1. YRu2Zn20 (Fd-3m), (110) surface, ending in YRuZn5 over 5 Zn: r2SCAN workfunction 3.6 eV
2. Sc₁₀Ge₆C(0001) surface (P-31m), outermost layer 3 Ge, subsurface 3 Sc: r2SCAN workfunction 4.4 eV
3. Yb₈Si₁₁(011) surface (Imm2), outermost layer YbSi, subsurface Si: r2SCAN workfunction 3.5 eV
4. HfRuSi (P-62m), (10-10) surface, ending in Hf over Si: r2SCAN workfunction 4.0 eV
5. cubic strontium disilicide(100) surface, outermost layer Si, subsurface Sr: r2SCAN workfunction 3.6 eV
6. Ir₂AuZn₃(010) surface (Cmmm), outermost layer Ir, subsurface Zn: r2SCAN workfunction 5.0 eV
7. GaNb4S8 (F-43m), (111) surface, ending in Nb over 3 S: r2SCAN workfunction 3.2 eV
8. Pt4Si (P4/nmm), (100) surface, ending in Pt4Si over Pt4Si: r2SCAN workfunction 5.3 eV
9. YGa₆(100) surface (P4/nbm), outermost layer 2 Ga, subsurface 2 Ga: r2SCAN workfunction 4.3 eV
10. EuAu₂Si₂(001) surface (I4/mmm), outermost layer Si, subsurface Eu: r2SCAN workfunction 4.8 eV
11. ErCu₄Au(110) surface (F-43m), outermost layer half a plane of Cu, subsurface ErCu₂Au: r2SCAN workfunction 4.2 eV
12. Bi₄InTe₇(0001) surface (P-3m1), outermost layer Te, subsurface Bi, Te and In: r2SCAN+rVV10 workfunction 4.8 eV